When the Al(CH$_{3}$)$_{3}$···Si(OCH$_{3}$)(OSiH$_{3}$)$_{3}$ reactant complex on the gas-phase pathway to Al(CH$_{3}$O)(CH$_{3}$)$_{2}$ + Si(CH$_{3}$)(OSiH$_{3}$)$_{3}$ (singlet; second reactant: a molecular model of a methoxy group; surface modeled: silica) is calculated with r2SCAN-D4//ωB97X-D3(BJ) (remark: not checked against measurements), the H − H(separated reactants) at 298 K is -76.4 kJ/mol.

We ran ωB97M-V//ωB97X-D3(BJ) on the encounter complex for gas-phase conversion of RhCl(CO)$_{2}$ and Al(CH$_{3}$)$_{3}$ into Rh(CH$_{3}$)(CO)$_{2}$ and Al(CH$_{3}$)$_{2}$Cl by ligand exchange (singlet) (remark: not checked against measurements) and found that its H − H(separated reactants) at 298 K is -133.2 kJ/mol.